First-principles data

Formula & Symmetry & Case & Method & Result & expt. \\
\hline
hexagonal WNbSe4 & P-6m2 & biaxial ε∥ = -3.6%, (0001) plane & PBE+D3(BJ) & relative change in the (0001) interplanar spacing 1.413 % & - \\
GaAlSb2 & P2/m & - & PET-OMat-S (machine-learned potential) & GH 24.94 GPa; Hill-averaged Young's modulus 62.71 GPa; polycrystalline Poisson's ratio ν (Hill average) 0.257; Vickers hardness (empirical model) 3.766 GPa; polycrystalline longitudinal elastic wave velocity vl 4.068 km/s; transverse elastic wave velocity in the polycrystal 2.326 km/s & Al0.5Ga0.5Sb (alloy, F-43m): Knoop hardness = 335 kgf/mm² (polycrystal) \\
tetragonal Nb2SiC & P4/mmm & (001) in-plane biaxial strain of +2%, no out-of-plane cell relaxation & PBE+SOC & calculated electronic band gap 0.00 eV & - \\
trigonal SnSi7C8 & P3m1 & - & GFN1-xTB (tight binding) & me* 0.76 m_0 & - \\